Calculated properties

gaseous BCl(NH2), name: amidochloroboron
functional: ωB97M-V//ωB97X-D3(BJ)
remark: not checked against measurements
vertical IP: 8.20 eV
AIE: 6.68 eV
EA_vert: 0.28 eV
adiabatic electron affinity (AEA): 0.75 eV
VDE of the anion: 1.35 eV

gaseous SbBr2, name: antimony dibromide
functional: ωB97M-V//ωB97X-D3(BJ)
remark: not checked against measurements
vertical IP: 8.23 eV
AIE: 8.15 eV
EA_vert: 1.78 eV